Computed values

- Hf2CBi (space group P63/mmc): HSE06 electronic DOS in a window of about ±0.2 eV centered on the Fermi energy 0.373 states/eV per atom
- Ti2N2S (space group No. 36), uniaxial strain ∥ [001]: -2%: PBEsol (remark: without LO-TO splitting) top zone-centre optical mode 773 cm-1
- Li7TaO6 (space group No. 146): PBEsol strong-absorption onset (α = 10 μm⁻¹) 4.730 eV, 589 nm reflectivity 11.27 %, real refractive index (589 nm) 2.010, Im(ñ) at 589 nm 0.000, real refractive index (193 nm) 1.610, Im(ñ) at 193 nm 0.884
- Zn3SeTe2 (space group No. 21), biaxially strained by +0.75% in the (001) plane: Stillinger-Weber (force field) (remark: doubtful: it relaxed to a cell whose proportions differ from the given one's by over 8%) volume 25.0 A^3/atom